DFT results

crystal, space group, case, functional, electron-phonon mass enhancement parameter λ, electron mean free path (EMFP) at room temperature [nm]
CN3NbW3, #25, -, r2SCAN meta-GGA, 0.755, 4.611
VNbW2C2 (vanadium niobium tungsten carbide), #6, keeping the TaNbW2C2 lattice, r2SCAN meta-GGA, 0.395, 6.726
CSZr2 MAX phase, -, +1.5% (10-10) biaxial strain, DFT (PBEsol), 0.142, 21.46
SrCaCuGa, Amm2, on the lattice of SrCaPdGa, r2SCAN meta-GGA, 0.494, 4.908